Relaxed structures from a DFT study of interstitial Li at the Ga core of the 30° Shockley partial in GaAs (F-43m)

They can include metastable forms and reference structures, such as a clean host or a free molecule. Learned potentials proposed many of the starting structures, and made any amorphous part.

The defect in the perfect supercell (As288Ga288Li, charge +1), relaxed in r2SCAN:
577
Lattice="20.8284 -19.6372 0 20.8284 19.6372 0 0 0 16.0337" pbc="T T T"
As 20.83 -17.183 0
Ga 23.145 -16.367 0
As 16.202 -13.906 0
As 23.14 -13.913 0
Ga 18.517 -13.09 0
Ga 25.454 -13.101 0
As 11.572 -10.637 0
As 18.515 -10.636 0
As 25.446 -10.646 0
Ga 27.762 -9.851 0
Ga 13.886 -9.819 0
Ga 20.828 -9.819 0
As 13.886 -7.366 0
As 20.826 -7.365 0
As 27.693 -7.391 0
Ga 29.96 -6.59 -0.001
Ga 9.259 -6.547 0
Ga 16.199 -6.547 0
Ga 23.136 -6.543 0
Li 32.397 -5.725 0
As 9.258 -4.093 0
As 16.199 -4.093 0
As 23.139 -4.09 0
As 30.086 -4.093 0
As 37.038 -4.088 0
Ga 4.633 -3.273 0
Ga 11.572 -3.276 0
Ga 18.512 -3.274 0
Ga 25.449 -3.268 0
Ga 32.398 -3.14 -0.001
As 4.631 -0.819 0
As 11.572 -0.821 0
As 18.513 -0.82 0
As 25.453 -0.816 0
As 39.346 -0.816 0
As 32.399 -0.735 0
Ga 0.006 0.001 0
Ga 6.945 -0.003 0
Ga 13.886 -0.004 0
Ga 20.825 0 0
Ga 27.764 0.005 0
Ga 34.742 0.02 0
As 6.943 2.452 0
As 13.886 2.451 0
As 20.827 2.454 0
As 27.768 2.457 0
As 34.719 2.467 0
Ga 9.257 3.266 0
Ga 16.2 3.268 0
Ga 23.14 3.274 0
Ga 30.08 3.278 0
Ga 37.036 3.28 0
As 9.256 5.723 0
As 16.202 5.724 0
As 23.142 5.728 0
As 30.084 5.73 0
Ga 11.571 6.53 0
Ga 18.516 6.543 0
Ga 25.456 6.547 0
Ga 32.4 6.546 0
As 11.571 8.989 -0.001
As 18.517 8.999 0
As 25.458 9.001 0
Ga 13.881 9.805 -0.001
Ga 20.832 9.818 0
Ga 27.772 9.819 0
As 13.883 12.275 -0.001
As 20.833 12.273 0
As 27.773 12.273 0
Ga 16.211 13.1 0
Ga 23.148 13.092 0
As 23.146 15.546 0
Ga 18.529 16.369 0
Ga 19.674 -16.364 2.005
As 19.672 -13.911 2.004
As 26.614 -13.911 2.005
Ga 15.044 -13.09 2.005
Ga 21.986 -13.094 2.005
As 15.043 -10.637 2.004
As 21.983 -10.639 2.005
As 28.928 -10.639 2.007
Ga 10.415 -9.819 2.004
Ga 17.357 -9.819 2.004
Ga 24.296 -9.822 2.007
As 10.415 -7.365 2.004
As 17.356 -7.365 2.004
As 24.286 -7.366 2.008
As 31.243 -7.363 2.001
Ga 12.729 -6.548 2.004
Ga 19.669 -6.546 2.004
Ga 26.59 -6.538 2.027
As 5.788 -4.092 2.004
As 12.729 -4.093 2.004
As 19.67 -4.092 2.004
As 26.61 -4.087 2.003
As 33.556 -4.093 2.002
Ga 8.102 -3.275 2.004
Ga 15.042 -3.275 2.004
Ga 21.982 -3.272 2.005
Ga 28.922 -3.27 2.017
Ga 35.885 -3.269 2
As 1.16 -0.818 2.004
As 8.101 -0.82 2.004
As 15.042 -0.821 2.004
As 21.983 -0.818 2.004
As 28.923 -0.817 2.003
As 35.873 -0.817 2.008
Ga 3.476 0 2.004
Ga 10.415 -0.004 2.004
Ga 17.356 -0.003 2.004
Ga 24.294 0.003 2.005
Ga 31.227 0.02 2.028
Ga 38.192 0.002 2.005
As 3.473 2.454 2.004
As 10.415 2.451 2.004
As 17.357 2.452 2.004
As 24.297 2.456 2.004
As 31.239 2.468 2.008
As 38.187 2.455 2.005
Ga 5.788 3.27 2.004
Ga 12.729 3.266 2.004
Ga 19.67 3.271 2.004
Ga 26.61 3.275 2.005
Ga 33.558 3.277 2.007
As 12.729 5.723 2.005
As 19.672 5.726 2.004
As 26.613 5.728 2.004
As 33.557 5.729 2.005
Ga 8.101 6.539 2.005
Ga 15.043 6.539 2.002
Ga 21.986 6.545 2.004
Ga 28.927 6.548 2.004
As 15.046 8.998 2.002
As 21.987 9 2.004
As 28.928 9.001 2.004
Ga 10.415 9.804 2
Ga 17.363 9.815 2.004
Ga 24.302 9.819 2.004
As 17.361 12.271 2.002
As 24.302 12.273 2.004
Ga 19.679 13.093 2.002
Ga 26.617 13.091 2.004
As 19.676 15.547 2.005
Ga 21.992 16.366 2.004
Ga 33.618 -6.59 2.109
As 20.831 -17.182 4.008
Ga 23.146 -16.365 4.008
As 16.2 -13.91 4.009
As 23.143 -13.911 4.009
Ga 18.515 -13.092 4.009
Ga 25.457 -13.095 4.009
As 11.572 -10.637 4.009
As 18.514 -10.638 4.009
As 25.455 -10.639 4.01
Ga 13.886 -9.819 4.009
Ga 20.827 -9.82 4.009
Ga 27.767 -9.823 4.012
As 13.886 -7.365 4.009
As 20.823 -7.365 4.01
As 27.77 -7.367 4.01
Ga 9.259 -6.547 4.008
Ga 16.199 -6.547 4.009
Ga 23.133 -6.545 4.013
Ga 30.077 -6.537 4.016
As 9.258 -4.093 4.008
As 16.199 -4.093 4.008
As 23.14 -4.091 4.008
As 30.08 -4.088 4.016
As 37.03 -4.087 4.01
Ga 4.632 -3.273 4.008
Ga 11.572 -3.276 4.008
Ga 18.512 -3.274 4.008
Ga 25.451 -3.268 4.011
Ga 32.388 -3.268 4.016
As 4.631 -0.819 4.008
As 11.572 -0.821 4.008
As 18.513 -0.82 4.008
As 25.453 -0.816 4.009
As 32.402 -0.816 4.011
As 39.346 -0.816 4.01
Ga 0.006 0.002 4.008
Ga 6.945 -0.003 4.008
Ga 13.886 -0.004 4.008
Ga 20.825 0 4.008
Ga 27.764 0.003 4.011
Ga 34.716 0.006 4.012
As 6.944 2.452 4.009
As 13.886 2.452 4.009
As 20.827 2.454 4.008
As 27.769 2.456 4.008
As 34.715 2.457 4.01
Ga 9.258 3.267 4.008
Ga 16.199 3.269 4.007
Ga 23.14 3.274 4.008
Ga 30.08 3.281 4.013
Ga 37.031 3.275 4.009
As 9.256 5.723 4.01
As 16.2 5.726 4.008
As 23.142 5.728 4.008
As 30.084 5.733 4.01
Ga 11.569 6.538 4.008
Ga 18.515 6.543 4.008
Ga 25.456 6.547 4.008
Ga 32.4 6.547 4.009
As 11.568 8.998 4.01
As 18.516 8.999 4.008
As 25.458 9.001 4.008
Ga 13.889 9.785 4.014
Ga 20.832 9.819 4.008
Ga 27.772 9.819 4.008
As 20.831 12.273 4.008
As 27.773 12.273 4.008
Ga 16.233 13.1 4.014
Ga 23.147 13.092 4.007
As 23.145 15.546 4.009
Ga 18.521 16.369 4.008
As 13.926 12.246 4.071
Ga 19.674 -16.364 6.013
As 19.672 -13.91 6.013
As 26.614 -13.912 6.013
Ga 15.043 -13.091 6.013
Ga 21.986 -13.092 6.013
As 15.043 -10.638 6.013
As 21.985 -10.638 6.013
As 28.926 -10.64 6.013
Ga 10.414 -9.819 6.013
Ga 17.357 -9.819 6.013
Ga 24.297 -9.82 6.014
As 10.414 -7.365 6.013
As 17.355 -7.365 6.013
As 24.298 -7.365 6.012
As 31.239 -7.366 6.013
Ga 12.729 -6.547 6.013
Ga 19.668 -6.546 6.014
Ga 26.609 -6.544 6.015
Ga 33.545 -6.537 6.035
As 5.787 -4.091 6.013
As 12.729 -4.093 6.013
As 19.67 -4.092 6.013
As 26.609 -4.09 6.013
As 33.558 -4.086 6.013
Ga 8.102 -3.275 6.013
Ga 15.042 -3.275 6.013
Ga 21.982 -3.271 6.013
Ga 28.918 -3.266 6.02
Ga 35.874 -3.267 6.015
As 1.16 -0.818 6.013
As 8.101 -0.82 6.013
As 15.042 -0.82 6.013
As 21.983 -0.818 6.013
As 28.926 -0.814 6.013
As 35.873 -0.815 6.014
Ga 3.475 0 6.013
Ga 10.415 -0.004 6.013
Ga 17.356 -0.002 6.012
Ga 24.295 0.003 6.014
Ga 31.239 0.004 6.015
Ga 38.19 0.003 6.013
As 3.473 2.454 6.013
As 10.415 2.452 6.013
As 17.357 2.452 6.011
As 24.297 2.456 6.013
As 31.242 2.457 6.013
As 38.187 2.456 6.013
Ga 5.787 3.27 6.013
Ga 12.728 3.269 6.012
Ga 19.67 3.272 6.012
Ga 26.61 3.275 6.013
Ga 33.556 3.276 6.014
As 12.728 5.725 6.012
As 19.671 5.727 6.012
As 26.613 5.729 6.013
As 33.557 5.728 6.013
Ga 8.099 6.541 6.013
Ga 15.044 6.535 6.015
Ga 21.985 6.546 6.012
Ga 28.926 6.549 6.014
As 15.049 8.991 6.019
As 21.987 9 6.012
As 28.928 9.002 6.013
Ga 10.41 9.814 6.015
Ga 17.362 9.816 6.013
Ga 24.302 9.819 6.012
As 17.369 12.272 6.019
As 24.302 12.273 6.011
Ga 19.683 13.094 6.015
Ga 26.617 13.092 6.012
As 19.674 15.547 6.013
Ga 21.99 16.366 6.012
As 20.83 -17.182 8.017
Ga 23.145 -16.365 8.017
As 16.201 -13.909 8.017
As 23.143 -13.911 8.017
Ga 18.516 -13.091 8.017
Ga 25.456 -13.094 8.017
As 11.571 -10.637 8.017
As 18.514 -10.638 8.017
As 25.455 -10.639 8.017
Ga 13.886 -9.819 8.017
Ga 20.828 -9.819 8.017
Ga 27.767 -9.821 8.017
As 13.885 -7.365 8.017
As 20.828 -7.365 8.017
As 27.767 -7.366 8.017
Ga 9.258 -6.546 8.017
Ga 16.198 -6.547 8.017
Ga 23.14 -6.545 8.017
Ga 30.076 -6.543 8.017
As 9.258 -4.092 8.017
As 16.2 -4.093 8.017
As 23.139 -4.091 8.017
As 30.084 -4.09 8.017
As 37.031 -4.088 8.017
Ga 4.632 -3.273 8.017
Ga 11.572 -3.275 8.017
Ga 18.512 -3.273 8.017
Ga 25.45 -3.269 8.017
Ga 32.394 -3.264 8.017
As 4.631 -0.819 8.017
As 11.572 -0.821 8.017
As 18.512 -0.819 8.017
As 25.454 -0.816 8.017
As 32.4 -0.814 8.017
As 39.345 -0.816 8.017
Ga 0.005 0.002 8.017
Ga 6.945 -0.002 8.017
Ga 13.885 -0.003 8.017
Ga 20.825 0.001 8.017
Ga 27.765 0.006 8.017
Ga 34.715 0.005 8.017
As 6.944 2.453 8.017
As 13.885 2.453 8.017
As 20.827 2.455 8.017
As 27.769 2.458 8.017
As 34.715 2.457 8.017
Ga 9.258 3.269 8.017
Ga 16.2 3.266 8.017
Ga 23.14 3.274 8.017
Ga 30.083 3.275 8.017
Ga 37.03 3.275 8.017
As 9.257 5.725 8.017
As 16.203 5.721 8.017
As 23.142 5.728 8.017
As 30.085 5.728 8.017
Ga 11.57 6.54 8.017
Ga 18.516 6.543 8.017
Ga 25.456 6.547 8.017
Ga 32.399 6.547 8.017
As 11.57 8.998 8.017
As 18.517 8.999 8.017
As 25.457 9.001 8.017
Ga 13.883 9.813 8.017
Ga 20.832 9.818 8.017
Ga 27.771 9.821 8.017
As 13.891 12.27 8.017
As 20.837 12.273 8.017
As 27.771 12.274 8.017
Ga 16.205 13.097 8.017
Ga 23.15 13.093 8.017
As 23.145 15.547 8.017
Ga 18.52 16.368 8.017
Ga 19.674 -16.364 10.021
As 19.672 -13.91 10.021
As 26.614 -13.912 10.021
Ga 15.043 -13.091 10.021
Ga 21.986 -13.092 10.021
As 15.043 -10.638 10.021
As 21.985 -10.638 10.021
As 28.926 -10.639 10.02
Ga 10.414 -9.819 10.021
Ga 17.357 -9.819 10.021
Ga 24.297 -9.82 10.02
As 10.415 -7.365 10.021
As 17.355 -7.365 10.02
As 24.298 -7.365 10.021
As 31.239 -7.366 10.02
Ga 12.729 -6.547 10.021
Ga 19.668 -6.546 10.019
Ga 26.609 -6.544 10.018
Ga 33.545 -6.537 9.999
As 5.787 -4.091 10.021
As 12.729 -4.093 10.021
As 19.67 -4.092 10.021
As 26.61 -4.09 10.02
As 33.558 -4.086 10.02
Ga 8.102 -3.275 10.021
Ga 15.042 -3.275 10.021
Ga 21.982 -3.271 10.021
Ga 28.918 -3.266 10.013
Ga 35.874 -3.267 10.018
As 1.16 -0.817 10.021
As 8.101 -0.82 10.021
As 15.042 -0.82 10.021
As 21.983 -0.818 10.021
As 28.926 -0.814 10.02
As 35.873 -0.815 10.02
Ga 3.475 0 10.021
Ga 10.415 -0.004 10.021
Ga 17.356 -0.002 10.021
Ga 24.295 0.003 10.02
Ga 31.239 0.004 10.018
Ga 38.19 0.003 10.02
As 3.473 2.454 10.021
As 10.415 2.452 10.021
As 17.357 2.452 10.022
As 24.297 2.456 10.021
As 31.242 2.457 10.021
As 38.187 2.456 10.021
Ga 5.787 3.27 10.021
Ga 12.728 3.269 10.021
Ga 19.67 3.272 10.021
Ga 26.61 3.276 10.021
Ga 33.556 3.276 10.02
As 12.728 5.726 10.021
As 19.671 5.727 10.021
As 26.613 5.729 10.021
As 33.557 5.728 10.021
Ga 8.099 6.541 10.02
Ga 15.044 6.535 10.019
Ga 21.986 6.546 10.021
Ga 28.926 6.549 10.019
As 15.049 8.991 10.014
As 21.987 9 10.021
As 28.928 9.002 10.02
Ga 10.41 9.814 10.018
Ga 17.362 9.816 10.021
Ga 24.302 9.819 10.021
As 17.369 12.272 10.014
As 24.302 12.273 10.022
Ga 19.683 13.094 10.018
Ga 26.617 13.092 10.021
As 19.674 15.547 10.021
Ga 21.99 16.366 10.021
As 20.831 -17.182 12.025
Ga 23.146 -16.365 12.025
As 16.2 -13.91 12.025
As 23.143 -13.911 12.025
Ga 18.515 -13.092 12.025
Ga 25.457 -13.095 12.024
As 11.572 -10.637 12.025
As 18.514 -10.638 12.025
As 25.455 -10.639 12.024
Ga 13.886 -9.819 12.025
Ga 20.827 -9.82 12.024
Ga 27.767 -9.823 12.022
As 13.886 -7.365 12.025
As 20.823 -7.365 12.024
As 27.77 -7.367 12.023
Ga 9.259 -6.547 12.025
Ga 16.199 -6.547 12.025
Ga 23.133 -6.545 12.02
Ga 30.078 -6.537 12.017
As 9.258 -4.093 12.025
As 16.199 -4.093 12.025
As 23.14 -4.091 12.025
As 30.08 -4.087 12.018
As 37.03 -4.087 12.024
Ga 4.632 -3.273 12.025
Ga 11.572 -3.275 12.025
Ga 18.512 -3.274 12.025
Ga 25.451 -3.268 12.022
Ga 32.388 -3.268 12.017
As 4.631 -0.819 12.025
As 11.572 -0.821 12.025
As 18.513 -0.82 12.025
As 25.453 -0.815 12.025
As 32.402 -0.816 12.023
As 39.346 -0.816 12.024
Ga 0.006 0.002 12.025
Ga 6.945 -0.003 12.025
Ga 13.886 -0.004 12.025
Ga 20.825 0 12.025
Ga 27.764 0.004 12.023
Ga 34.717 0.006 12.022
As 6.944 2.452 12.025
As 13.886 2.452 12.025
As 20.827 2.454 12.025
As 27.769 2.457 12.025
As 34.715 2.457 12.024
Ga 9.258 3.267 12.025
Ga 16.199 3.269 12.026
Ga 23.14 3.274 12.025
Ga 30.08 3.281 12.02
Ga 37.031 3.275 12.025
As 9.256 5.724 12.024
As 16.2 5.726 12.026
As 23.142 5.728 12.025
As 30.084 5.733 12.024
Ga 11.569 6.538 12.025
Ga 18.515 6.543 12.025
Ga 25.456 6.547 12.025
Ga 32.4 6.547 12.024
As 11.568 8.998 12.023
As 18.516 8.999 12.025
As 25.458 9.001 12.025
Ga 13.89 9.785 12.019
Ga 20.832 9.819 12.025
Ga 27.772 9.819 12.025
As 13.926 12.246 11.961
As 20.831 12.273 12.026
As 27.773 12.273 12.025
Ga 16.234 13.1 12.02
Ga 23.147 13.092 12.026
As 23.146 15.546 12.025
Ga 18.521 16.369 12.026
Ga 33.618 -6.589 13.923
Ga 19.674 -16.364 14.029
As 19.672 -13.911 14.029
As 26.614 -13.911 14.029
Ga 15.044 -13.09 14.029
Ga 21.986 -13.094 14.029
As 15.043 -10.637 14.029
As 21.983 -10.639 14.029
As 28.928 -10.639 14.026
Ga 10.415 -9.819 14.029
Ga 17.357 -9.819 14.029
Ga 24.296 -9.822 14.026
As 10.415 -7.365 14.029
As 17.356 -7.365 14.029
As 24.286 -7.366 14.025
As 31.244 -7.363 14.031
Ga 12.729 -6.547 14.029
Ga 19.669 -6.546 14.029
Ga 26.59 -6.538 14.006
As 5.788 -4.092 14.029
As 12.729 -4.093 14.029
As 19.67 -4.092 14.029
As 26.61 -4.087 14.03
As 33.555 -4.093 14.032
Ga 8.102 -3.275 14.029
Ga 15.042 -3.275 14.029
Ga 21.982 -3.272 14.028
Ga 28.922 -3.269 14.016
Ga 35.885 -3.269 14.034
As 1.16 -0.818 14.029
As 8.101 -0.82 14.029
As 15.042 -0.821 14.029
As 21.983 -0.818 14.029
As 28.923 -0.817 14.03
As 35.873 -0.817 14.026
Ga 3.476 0 14.029
Ga 10.415 -0.004 14.029
Ga 17.356 -0.003 14.029
Ga 24.295 0.003 14.029
Ga 31.227 0.021 14.005
Ga 38.192 0.002 14.028
As 3.473 2.454 14.029
As 10.415 2.451 14.029
As 17.357 2.452 14.029
As 24.297 2.456 14.029
As 31.239 2.468 14.025
As 38.187 2.455 14.029
Ga 5.788 3.27 14.029
Ga 12.729 3.266 14.029
Ga 19.67 3.272 14.029
Ga 26.61 3.275 14.029
Ga 33.558 3.277 14.027
As 12.729 5.723 14.028
As 19.672 5.726 14.029
As 26.613 5.728 14.029
As 33.557 5.729 14.029
Ga 8.101 6.538 14.028
Ga 15.043 6.538 14.031
Ga 21.986 6.545 14.029
Ga 28.927 6.548 14.029
As 15.046 8.998 14.031
As 21.987 9 14.029
As 28.928 9.001 14.029
Ga 10.415 9.805 14.033
Ga 17.363 9.815 14.029
Ga 24.302 9.819 14.029
As 17.361 12.271 14.032
As 24.302 12.273 14.029
Ga 19.679 13.093 14.031
Ga 26.617 13.091 14.029
As 19.676 15.547 14.028
Ga 21.992 16.366 14.029
